the reaction SiH2F2* → SiH2F* + F* on Mo(321) / harmonic transition-state theory on optB88-vdW//rev-vdW-DF2 (remark: the same calculation in rev-vdW-DF2 missed its lab check on barriers; it probably has a faster way to split; further bonds break past the saddle) / log10 of the forward rate constant in s⁻¹ (200 °C) 8.4 / log10 of the forward rate constant in s⁻¹ (300 °C) 9.1 / log10 of the forward rate constant in s⁻¹ (400 °C) 9.6 / log10 of the backward rate constant in s⁻¹ (300 °C, per site at unit coverages) 0.1 / log10 of the reaction probability per collision from the gas (300 °C) 0.0
amorphous In-Ga-Zn oxide (In:Ga:Zn = 1:2:1), O atom (bonded to 2 In, 1 Ga and 1 Zn; 2.85 Å from the defect) at an O vacancy (charge 0; the missing O was bonded to 1 In, 2 Ga and 1 Zn; nearest metals Ga at 1.6 Å, In at 1.7 Å, Ga at 2.5 Å, Zn at 2.6 Å and In at 3.8 Å) / r²SCAN (remark: not checked against measurements; a learned potential made the glass; with the core hole its sign may differ) / initial-state O 1s binding-energy shift (relative to its element's mean in the defect-free film) 0.29 eV / initial-state O 1s binding-energy shift (relative to the same atom without the defect) 0.06 eV
bare Co(0001) slab, reaction C6H17N2Si* + H2 → SiMe2(NMe2)2 + H* at a full inhibitor layer of bis(dimethylamino)dimethylsilane (bound by SiMe2(NMe2)2 → SiC6H17N2* + ½ H2; 0.7 per nm²), 1.47 nm² supercell / r²SCAN+rVV10 (remark: this method missed its lab check on layers' densities and losses; a higher saddle may lie on the way; includes a rearrangement of the surface) / activation barrier (from the adsorbed state) 0.52 eV
bare Mo(110) as against amorphous SiO2 with 4.1 × 10¹⁴ OH/cm², initial uptake of MoCl5 after the inhibitor benzotriazole (100 Pa; a layer with a one-molecule gap in each cell wherever it stays), P_prec = 10 Pa / transition-state theory on optB88-vdW//r²SCAN+rVV10 (no better than guessing on published processes) (remark: r2SCAN+rVV10 missed its lab check on sticking probabilities; first steps on ideal surfaces, not a film's selectivity; one patch of a glass that a learned potential made; the slab has a lower form; this approach missed its lab check on selectivity; uptake on Mo(110) may be too high; uptake on SiO2 may be too low) / log10 of the uptake rate on Mo(110) over that on SiO2 (250 °C) 1.9 / log10 of the uptake rate on Mo(110) over that on SiO2 (400 °C) 2.5
amorphous form of InGaZnO4, Ga atom (bonded to 4 O; 3.62 Å from the defect) at interstitial H (charge -1; as H on metal; nearest metals In at 1.9 Å, In at 1.9 Å, Ga at 2.8 Å, Ga at 2.8 Å and Zn at 3.2 Å) / HSE06 on r²SCAN geometries (remark: such values missed their lab check; a learned potential made the glass; usually not the lowest form at this charge; includes a lasting rearrangement of the glass) / quadrupole coupling C_Q of ⁷¹Ga -15.0 MHz
Ge(100)-(2×1), with one H on each dimer atom, etch step (*Ge)2(*GeH)GeH + HF(g) + H2O(g) → (*Ge)(*GeH)GeHF + *GeH + H2O(g) (HF breaking the Ge-Ge back bond, with H2O as the proton's relay), 1.28 nm² cell / RPBE//r²SCAN+rVV10 (remark: r2SCAN+rVV10 missed its lab check on barriers) / activation barrier (from the adsorbed state) 1.67 eV / transition-state energy (relative to the separated reactants) 1.66 eV / reverse barrier (from the adsorbed products) 1.02 eV
a free-standing (-101) film of 8 cation layers cut from monoclinic (P21/c) ZrO2, with 3 × (O added as a peroxide) on each face per 35 Å² cell / PBEsol on r²SCAN+rVV10 geometries (remark: not checked against measurements) / surface energy (mean of both faces, relative to the crystal and free O2 at 0 K) 1.77 J/m² / energy relative to the bulk monoclinic (P21/c) phase and free O2 at 0 K 488.4 meV per cation / energy change from the bare film (per O added as a peroxide, taking up O2, negative if favorable) 0.315 eV / magnitude of the difference between its faces' vacuum levels 0.00 eV
(110) facet of RhAl, Al/Rh-terminated, with adsorbed CH3CH(CH2)CH3, surface cell area 1.01 nm² / rev-vdW-DF2 / work function (4.9 per nm²) 4.12 eV / mean Bader charge per adsorbate (4.9 per nm²) -0.30 e / work function (5.9 per nm²) 4.03 eV / mean Bader charge per adsorbate (5.9 per nm²) -0.30 e
single Cs atom on freestanding pristine monolayer WS2 in the 1H phase / RPBE on r²SCAN+rVV10 geometries (remark: not checked against measurements) / barrier to pass through the sheet from where it lands 15.53 eV / barrier to pass through the sheet from its deepest site 15.55 eV
gas-phase dissociative ionization e⁻ + Ga(C5Me5)Me → Ga(C5Me5)⁺ + CH3 + 2 e⁻ / PBE0-D3(BJ)//ωB97X-D3(BJ) (remark: not checked against measurements; a structure keeps a stray imaginary mode) / thermochemical threshold energy at 0 K 7.44 eV
hydroxylated (0001) surface of α-Al2O3 with a bridging OH density of 15.3 nm⁻², F atom (bonded to C; accepting an H bond from O; one of 2 alike) of intact adsorbed CF2, adsorbate coverage of 0.73 per nm² / r²SCAN+rVV10 / bond length F-C 1.40 Å / hydrogen-bond length from H to its acceptor (accepted from O) 2.20 Å / height above the adsorbate-free surface's top heavy atom 2.1 Å
gaseous OsOF, name: fluorooxoosmium / ωB97M-V without VV10//ωB97X-D3(BJ) / dipole moment 0.09 D
surface reaction NbI5(ads) + SiI3(ads) → NbI4(ads) + SiI4(ads) on Si-terminated NbSi2(10-12) / harmonic transition-state theory on rev-vdW-DF2 (remark: this method missed its lab check on barriers; the surface itself rearranges; close to its periodic image, so may depend on the cell's size; further bonds break past the saddle) / log10 of the backward rate constant in s⁻¹ (300 °C, per site at unit coverages) 9.4
Li adatom on free-standing single-layer 1H-MoS2 with a 21.8° tilt boundary of 5- and 7-fold rings containing S-S bonds / rev-vdW-DF2 on r²SCAN+rVV10 geometries (remark: not checked against measurements) / barrier to pass through the sheet from where it lands 0.90 eV
α-quartz silicon(IV) oxide, Au_{Si}, charge 0, spin 1/2, about C1 symmetry, nucleus: Au with 4 O at 1.88 to 1.92 Å, part of the defect, 1.88 Å from the atom with the most spin / PBEsol on HSE06 geometries (remark: transition-metal guests' couplings missed their lab check; the orbital term is left out, and may be large) / isotropic ¹⁹⁷Au hyperfine coupling a -47.0 MHz / axial ¹⁹⁷Au hyperfine coupling b (A∥ = a + 2b) -12.8 MHz
gas-phase reaction POCl3 → POCl2 + Cl / a collision-limit estimate on ωB97M(2)//PBE0-D3(BJ) (remark: not checked against measurements) / log10 of an upper bound on the high-pressure rate constant in s⁻¹ (200 °C) -21.9 / log10 of an upper bound on the high-pressure rate constant in s⁻¹ (300 °C) -15.0 / log10 of an upper bound on the high-pressure rate constant in s⁻¹ (400 °C) -10.1
Mn solute atom at the Σ3 (112) symmetric tilt grain boundary about [1-10] in fcc Ir, Ir-site substitution, d = 0.5 Å from the GB plane, GB area per solute 0.72 nm² / r²SCAN (remark: this method missed its lab check) / segregation energy from a substitutional site in bulk Ir (negative if bound) 0.11 eV
elemental silicon, Ga_{Si}-Va_{Si} complex, most stable configuration on the diffusion path / HSE (remark: the same calculation in r2SCAN missed its lab check) / lowest principal value of the elastic dipole (positive if it expands the crystal) (charge 0) -12.5 eV / middle principal value of the elastic dipole (positive if it expands the crystal) (charge 0) -4.6 eV / highest principal value of the elastic dipole (positive if it expands the crystal) (charge 0) 2.1 eV
aluminium arsenide, Cu_{Al}, q = -2 / r²SCAN / displacement of Cu from the lattice site 0.00 Å
ruthenium monosilicide (Pm-3m), F at a vacancy trap on the Ru sublattice / RPBE on rescaled r²SCAN geometries (remark: not checked against measurements) / log10 of the vacancies per host atom needed to trap half of the F (100 °C) -38.7 / log10 of the vacancies per host atom needed to trap half of the F (400 °C) -22.1 / log10 of the vacancies per host atom needed to trap half of the F (800 °C) -14.4
isolated Ir atom on suspended defect-free single-layer 2H-WSe2, strained 2% biaxially in tension / RPBE on r²SCAN+rVV10 geometries (remark: not checked against measurements; may not be converged; a trap on the path costs more to leave) / barrier to pass through the sheet from where it lands 0.87 eV
Al (Fm-3m), cleavage through a sheet of Mn on Al sites in the (111) plane, 3.63 Mn per nm² or 1 per 4 primitive cells of the plane, neutral cell, cut between atomic planes 2.30 Å apart / r²SCAN / rigid separation energy (at a rigid opening of 2.2 Å) 1.790 J/m² / rigid separation energy (rigidly separated, far apart) 1.995 J/m²
amorphous In-Zn oxide (In:Zn = 1:3), In atom (bonded to 5 O; 3.99 Å from the defect) at an O vacancy holding one H (charge -1; as H on metal; the missing O was bonded to 1 In and 3 Zn; nearest metals Zn at 2.0 Å, Zn at 2.1 Å, Zn at 2.4 Å, In at 2.5 Å and Zn at 3.1 Å) / LAK on r²SCAN geometries (remark: such values missed their lab check, which had only other elements; a learned potential made the glass; it may ionize in a larger cell; metals trap two of the electrons, and in HSE06 such forms are almost never as stable as charge +1; includes a lasting rearrangement of the glass) / quadrupole coupling C_Q of ¹¹⁵In -149 MHz
ordinary Al–O bond in the vicinity of the interface of amorphous Al2O3 on amorphous InGa3Zn2O8, 0.8 Å into the amorphous Al2O3 from interface 2, total charge 0, reaction: Al-O + H2 → Al-H + H-O / HISS + transition-state theory with a kT/h prefactor (remark: one path at one site in one model; not checked against measurements) / log10 of the zero-point-corrected forward rate per second (at 125 °C) 8.2 / log10 of the zero-point-corrected forward rate per second (at 400 °C) 10.3 / log10 of the zero-point-corrected reverse rate per second (at 125 °C) 11.0 / log10 of the zero-point-corrected reverse rate per second (at 400 °C) 12.0